First-principles data

| Compound | Space group | Functional | V/N [Å^3/atom] |
|---|---|---|---|
| Ti2SiAsTe2 | P-4m2 | r²SCAN+rVV10 | 21.1 |